Computed values

free-standing (011) slab of monoclinic (P21/c) ZrO2 with 8 cation layers, peroxide-type oxygen adsorption on both sides, 1 O per side per 38 Å² cell by r²SCAN+rVV10 (remark: not checked against measurements) -> surface energy per unit area (mean of both faces, relative to the crystal and free O2 at 0 K) 1.81 J/m2, energy with respect to the bulk monoclinic (P21/c) phase and isolated O2 at 0 K 534.5 meV per cation, oxygen adsorption energy E_ads per adatom in the peroxo configuration, with respect to the clean film and O2 (exothermic if negative) 0.011 eV, unsigned vacuum potential jump ΔV_vac between opposite faces 0.01 eV, shift in bulk-based ionization potential from the bare-slab value (averaged over both surfaces) 0.96 eV
freestanding Hf0.5Zr0.5O2 membrane with (111) faces and 3 cation layers, derived from the centrosymmetric Pbcn polymorph, bare slab with cations ordered in alternating Hf and Zr planes, Miller indices for a 4.9 × 5.7 × 5.2 Å cell by r²SCAN+rVV10 (remark: not checked against measurements; it may have no barrier to the lower form; only metastable) -> surface energy per unit area (mean of both faces) 1.60 J/m2, relative energy with the bulk monoclinic (P21/c) phase set to zero 934.6 meV per cation, excess energy over the most stable geometry identified for the same slab 83 meV per cation, unsigned vacuum potential jump ΔV_vac between opposite faces 0.09 eV
unsupported 6-cation-layer HfO2 (001) slab cleaved from the tetragonal P42/nmc phase, Miller indices referred to a 3.6 × 3.6 × 5.2 Å cell, under +1.5% biaxial strain, clean surfaces by LDA on r²SCAN+rVV10 geometries (remark: not checked against measurements; it may have no barrier to the lower form; only metastable) -> surface energy per unit area (mean of both faces, relative to the equally strained crystal) 1.63 J/m2, relative energy (unstrained monoclinic P21/c bulk taken as zero) 614.3 meV per cation, unsigned vacuum potential jump ΔV_vac between opposite faces 0.00 eV